Simulation summary

| Crystal | Method | Remark | Thermochemical onset at 0 K [eV] |
|---|---|---|---|
| the gas-phase dissociative ionization e⁻ + Co(OAc)2 → Co(OAc) + OAc⁺ (rearranged) + 2 e⁻ | B2GP-PLYP-D3(BJ)//ωB97X-D3(BJ) | not checked against measurements; spin-contaminated; an electronic state is unsure | 12.80 |